We ran DFT (r2SCAN) on orthorhombic TaSi (Cmcm) and found that its density is 11.48 g/cm³, its energy above competing phases is 139 meV/atom, its cohesive energy is 6.75 eV/atom and its states at Fermi level is 0.47 per eV per atom.
We ran PBEsol+DMFT at 600 K with J = 1 eV and a fixed double counting on ScTiMn3Ge (P63mc) (j: 1.0, double counting: fixed, bands: pbesol, kelvin: 600) and found that its magnetic ions' share of the states at the poorer edge of the gap by DMFT, taken as 0 if there is no gap or a wide band sets it is 0.00 %.
We ran r2SCAN+DMFT at 600 K on rhombohedral KMoO<sub>2</sub> (R-3m) (double counting: following, kelvin: 600) and found that its magnetic ions' share of the states at the poorer edge of the gap by DMFT, taken as 0 if there is no gap or a wide band sets it is 83 %.
We ran r2SCAN+rVV10 on rhombohedral MgZrAs<sub>2</sub>Se<sub>6</sub> (R-3m) and found that its magnetic moment is 0.00 μB per atom.
When hexagonal HfS<sub>2</sub> (P6<sub>3</sub>/mmc) is calculated with r2SCAN+rVV10, the shear modulus is 22 GPa and the Young's modulus is 56 GPa.
We ran DFT (r2SCAN) on V3Mn2Fe (P-3m1) and found that its formation energy is -0.18 eV per atom.
We ran DFT (r2SCAN) on Cu2ZrO5 (P21/c) and found that its density is 5.51 g/cm³, its energy above competing phases is 93 meV/atom and its cohesive energy is 5.16 eV/atom.
When orthorhombic Cu<sub>2</sub>BeO<sub>3</sub> (Cmc2<sub>1</sub>) is calculated with r2SCAN+U, the volume is 9.4 Å³ per atom.
We ran DFT (r2SCAN) on hexagonal Nb<sub>9</sub>PdAs<sub>7</sub> (P-6) and found that its shear modulus is 87 GPa and its Young's modulus is 226 GPa.
We ran DFT (r2SCAN) on tetragonal V<sub>5</sub>B<sub>2</sub>As (I4/mcm) and found that its magnetic moment is 0.00 μB per atom.
We ran DFT (r2SCAN) on BaAg3P (Cmcm) (no spin) and found that its density is 7.22 g/cm³, its cohesive energy is 3.31 eV/atom and its states at Fermi level is 0.129 per eV per atom.
When cubic La<sub>2</sub>MgIn (F-43m) is calculated with DFT (r2SCAN), the volume is 31.2 Å³ per atom.